First-principles data

LAK on r2SCAN geometries run on amorphous InGaZnO4 generated with a cooling rate of 3 K/ps, Zn atom (bonded to 4 O; 2.96 Å from the defect) at an O vacancy holding two H (charge +2; as one H on metal and a hydroxyl; the missing O was bonded to 2 In and 1 Ga; nearest metals Ga at 1.9 Å, In at 2.0 Å, In at 2.3 Å, Ga at 3.3 Å and Zn at 3.6 Å) (remark: such values missed their lab check; a learned potential made the glass) finished: ⁶⁷Zn quadrupole coupling constant (C_Q) = 32.1 MHz
rev-vdW-DF2 run on hydroxyl-terminated monoclinic HfO2(-111) with 2.3 terminal and 2.3 bridged OH per nm², band of the bend of OH bonded to two Hf (the higher in wavenumber of 2 such; 3 modes per cell) at the reacting site before the step O-H* + HfI4 → O-HfI3* + HI, 1.3 nm² supercell (remark: such values missed their lab check in r2SCAN+rVV10) finished: ω_harm (intensity-weighted mean) = 1079 cm⁻¹
scalar-relativistic ωB97M-V run on an isolated pair of neutral Te and W atoms, lowest electronic state found, head-on collision, by centre-of-mass energy (remark: not checked against measurements; lacks spin-orbit coupling, which matters here) finished: internuclear separation at closest approach for E = 1 eV = 1.975 angstrom, internuclear separation at closest approach for E = 3 eV = 1.904 angstrom, internuclear separation at closest approach for E = 10 eV = 1.753 angstrom, internuclear separation at closest approach for E = 30 eV = 1.548 angstrom, internuclear separation at closest approach for E = 100 eV = 1.261 angstrom
optB88-vdW//rev-vdW-DF2 run on adsorbed layer of P atoms on Al-terminated theta-CuAl2(001), 1.46 nm² surface supercell (remark: not checked against measurements) finished: adlayer formation energy per adsorbate at 0.7/nm², with gaseous PH3 and H2 as reference states = -1.52 eV
PBEsol run on zinc blende gallium monophosphide in No. 216, interstitial Cu (Cu_i) diffusion, path: the lowest for long-range travel, charge +1 (remark: not checked against measurements) finished: lowest principal value of the elastic dipole difference, saddle point minus orientation-averaged ground state (positive = expansive) = -0.8 eV, middle eigenvalue of ΔP = P_saddle − ⟨P_ground state⟩, with ⟨ ⟩ the average over orientations (positive for lattice expansion) = -0.3 eV, largest eigenvalue of ΔPij = Pij(saddle) − ⟨Pij(ground state)⟩ averaged over orientations (positive for lattice expansion) = 0.0 eV
ωB97X-D3(BJ) run on transition state of the gas-phase oxidative addition Ir(hfac)(CO) + NH3 → IrH(hfac)(NH2)(CO), singlet path; hfac: hexafluoroacetylacetonate finished: length of the N-H bond being cleaved = 1.55 angstrom, N–H Mayer BO (bond being broken) = 0.33, length of the forming Ir–N bond = 2.03 angstrom, Mayer bond order between the bond-forming Ir and N atoms = 0.81, length of the forming Ir–H bond = 1.59 angstrom, Mayer bond order between the bond-forming Ir and H atoms = 0.72
HSE06 run on t-Hf0.75Zr0.25O2:Sr (P42/nmc) with 3.12% Sr on the cation sublattice and 1.56% charge-compensating V_O on the O sublattice, fully relaxed Hf23Zr8SrO63 supercell, one special quasi-random structure (remark: not checked against measurements; the tetragonal cell is distorted, and is tetragonal only on average) finished: calculated bandgap energy (counting any defect levels) = 5.7 eV
scalar-relativistic ωB97M-V run on an isolated pair of neutral Cl atoms, lowest electronic state found, relative to the separate atoms (remark: not checked against measurements) finished: interatomic potential at 1 Å = 77.46 eV, interatomic potential at 1.1 Å = 47.14 eV, interatomic potential at 1.2 Å = 27.85 eV, interatomic potential at 1.3 Å = 15.70 eV, interatomic potential at 1.4 Å = 8.103 eV, interatomic potential at 1.5 Å = 3.388 eV